Computed values

According to LAK, Rb2TeBr2Cl2I2 (C2/m) (remark: doubtful) has an effective mass of electrons of 0.53 m_e.